Calculated properties

Q: What does r2SCAN give for a (20-1) slab of AcWO4Cl [P21/c]?
A: The specific surface energy is 0.6 J/m2.

Q: What does r2SCAN give for BeCN2 [Pbcm]?
A: The degree of elongation of the equilibrium particle shape is 1.15, the flatness of the crystal's equilibrium form is 19.15, the Wulff area ratio A_{hkl}/A_total for the dominant form is 90 % and the equilibrium crystal shape (ECS) sphericity Ψ is 0.30.

Q: What does r2SCAN give for TlGa3O6 [Pna21]?
A: The donor level depth E_C − E_D (hydrogenic model) is 9.8 meV, the a_B* of a hydrogen-like donor is 38.5 Å and the static relative permittivity ε_r screening a point charge is 19.1.

Q: What does r2SCAN+rVV10 give for Nb2PdSe6 [Cmc21]?
A: The incompressibility is 37 GPa.

Q: What does HSE06+D3 give for SrAg2GeS4 [P3221]?
A: The average volume per atom is 23 Å³/atom.

Task: estimate the r2SCAN+U result for LiNiVO4 [Imma].
Answer: maximum local moment m_max 1.68 Bohr magnetons, saturation magnetisation μ_0M_s 0.00 T and magnetic energy difference ΔE = E_other − E_FM (lowest-energy other order) -3 meV per magnetic atom

Task: estimate the an optimally tuned hybrid (PBE-based, with a spin-orbit correction) result for KBiO2 [C2/c].
Answer: computed difference between the minimum direct gap and the fundamental gap with the optimally tuned hybrid functional 0.00 eV

Task: estimate the r2SCAN result for a (041) slab of KCuAu4 [Cmmm].
Answer: specific surface energy 0.8 J/m2

Task: estimate the r2SCAN result for Cs2PdGeO4 [P42/m].
Answer: average volume per atom 24 Å³/atom

Task: estimate the r2SCAN result for a (012) slab of TiCoCu2 [Pmmn].
Answer: work function Φ 4.6 eV

Q: What does r2SCAN give for MgNiGa2(BO3)4 [P-1]?
A: The rigidity modulus is 104 GPa and the Young's modulus is 261 GPa.

Task: estimate the r2SCAN result for FeGa7(BAs4O16)(AsO4)5 [C2].
Answer: average volume per atom 13 Å³/atom

Task: estimate the r2SCAN result for Ta3Au4 [P4/nmm].
Answer: average volume per atom 18 Å³/atom

Task: estimate the RPBE result for a (10-1) slab of V2S3 [P21/m].
Answer: RPBE ΔE_ads(*O) 0.30 eV, E_ads of CO (RPBE) -0.48 eV and E_ads(O) − E_ads(CO) (RPBE) 0.78 eV

Q: What does r2SCAN+rVV10 give for Ca3Cd2O5 [Immm]?
A: The average volume per atom is 13 Å³/atom.

Q: What does r2SCAN+U give for BaRuO3 [Pna21]?
A: The rigidity modulus is 31 GPa and the Young's modulus is 82 GPa.

Q: What does r2SCAN give for Ta16Ru7 [I4/mmm]?
A: The incompressibility is 242 GPa.

Task: estimate the r2SCAN result for Y2RhAs2 [P63/mmc].
Answer: magnetic moment per atom 0.0 μB per atom

Q: What does r2SCAN give for CuHfTe2 [P3m1]?
A: The average volume per atom is 25 Å³/atom.

Q: What does r2SCAN give for a (111) slab of Ca5Au2Pb4 [Pbam]?
A: The specific surface energy is 0.7 J/m2.

Q: What does r2SCAN give for Li2GeO3 [C2/c]?
A: The incompressibility is 127 GPa.

Task: estimate the r2SCAN result for the neutral Ga vacancy (Vac_{Ga}) in VW2Ga2B4 [Immm].
Answer: total magnetic moment change ΔM upon vacancy formation 0.00 Bohr magnetons

Task: estimate the r2SCAN+rVV10 result for La2SnS5 [Pbam].
Answer: crystal density 5.14 g/cm3, E_compound − E_competing phases -30 meV/atom and cohesive energy (E_coh) 5.24 eV atom⁻¹

Q: What does r2SCAN give for MgZn(CN2)2 [I212121]?
A: The rigidity modulus is 20 GPa and the Young's modulus is 55 GPa.